Calculated properties

formula & symmetry & case & experimental value & functional & remark & ΔE$_f$ [eV per atom] \\
\hline
Ni$_3$Pd$_2$Pt$_3$Si$_4$ & Pm, No. 6 & - & - & optB86b-vdW & doubtful: it includes the strain energy of another functional's geometry & -0.58 \\
SnFe$_2$Si & P$\bar{6}$m2, No. 187 & - & - & DFT (LDA) & doubtful: it includes the strain energy of another functional's geometry & -0.12 \\
L12 InLa$_3$ & Pm$\bar{3}$m, No. 221 & - & - & DFT-PBE & - & -0.30 \\
Ga$_3$AlTe$_2$Se$_2$ & Cm, No. 8 & - & - & PBE+D3(BJ) & - & -0.43 \\
monoclinic In$_{2}$GaAlSb$_{4}$ & Cm & - & - & DFT (LDA) & - & -0.13 \\
ZnCdTe$_2$ & R3m, No. 160 & - & - & PW91 & doubtful: it includes the strain energy of another functional's geometry & -0.45 \\
Sn$_3$Zr$_2$HfSe$_{12}$ & - & free-standing 2D crystal & - & SevenNet-0 (machine-learned potential) & - & -0.87 \\
SnTiSr$_2$O$_6$ & P4/mmm, No. 123 & - & - & MACE-MPA-0 (machine-learned potential) & - & -2.81 \\
WSiC$_2$ & Pmn2$_1$, No. 31 & - & - & DFT-PBEsol & - & 0.34 \\
Pd$_2$Se$_3$S & P2$_1$, No. 4 & - & - & PBE+rVV10L & doubtful: it includes the strain energy of another functional's geometry & -0.26 \\
ZnCdBe$_2$Se$_4$ & Cm, No. 8 & - & - & PET-OMat-S (machine-learned potential) & - & -0.69 \\
PbSnNb$_6$ & Pm$\bar{3}$, No. 200 & - & - & DFT-PBE & - & -0.05 \\
Cu$_3$Ni$_2$ & C2/m, No. 12 & - & - & DFT-PBEsol & - & 0.02 \\
Bi$_3$Se$_4$ & R$\bar{3}$m, No. 166 & free-standing 2D crystal, 1 layer thick & - & MACE-MPA-0 (machine-learned potential) & doubtful: it includes the strain energy of another functional's geometry & -0.35 \\
LaYGeI2 & R3m & sheet, 1 layer & - & SevenNet-0+D3(BJ) (machine-learned potential) & - & -1.45 \\
W$_2$NbTaSe$_8$ & Pmm2, No. 25 & - & - & DFT-PBE & doubtful: it includes the strain energy of another functional's geometry & -0.68 \\
Hf1 S2 Sn1 Te2 & P2/m & - & - & DFT (LDA) & doubtful: it includes the strain energy of another functional's geometry & -0.74 \\
CdPbSeTe & R3m, No. 160 & - & - & PET-OMat-S (machine-learned potential) & - & -0.42 \\
RbInBr4 & P21/c & - & - & PET-OMat-S+D3(BJ) (machine-learned potential) & - & -1.40 \\
Ni$_2$CaAs$_2$ & I4/mmm, No. 139 & - & - & DFT (LDA) & - & -0.71 \\
GaInSb$_2$ & Cm, No. 8 & - & - & AM05 & doubtful: it includes the strain energy of another functional's geometry & 0.01 \\
alpha-PtO2 & P-3m1 & - & PtO2 (phase not stated): formation enthalpy -134 kJ/mol (298 K) & PBE+D3(BJ) & - & -0.43 \\
Al$_2$CuTi$_3$ & P2/m, No. 10 & - & - & SevenNet-l3i5 (machine-learned potential) & - & -0.33 \\
SiSb2O7 & P63/m & - & - & SCAN & doubtful: it includes the strain energy of another functional's geometry & -1.67 \\
GaInSe$_2$ & P2/m, No. 10 & - & - & DFT (LDA) & doubtful: it includes the strain energy of another functional's geometry & -0.40 \\
TiZrSe$_4$ & P2/m, No. 10 & free-standing 2D crystal, 1 layer thick & - & DFT (LDA) & doubtful: it includes the strain energy of another functional's geometry & -1.16 \\
B20 iron monosilicide & - & - & formation enthalpy -80.4 kJ/mol (cubic) & rev-vdW-DF2 & doubtful: it includes the strain energy of another functional's geometry & -0.53 \\
Nb2WO8 & Cmmm & - & - & DFT-PBE & - & -2.48 \\
GaAlAsP & Pmc21 & - & - & DFT-PBEsol & - & -0.42 \\
Sn4GeC3 & P-43m & - & - & SevenNet-l3i5 (machine-learned potential) & - & 0.71 \\
Ta2WMo2 & Fmmm & - & - & PET-OMat-S (machine-learned potential) & - & -0.08 \\
α-beryllium chloride & Ibam, No. 72 & - & formation enthalpy -494 kJ/mol (SiS2 type) & PBEsol+D3 & - & -1.51 \\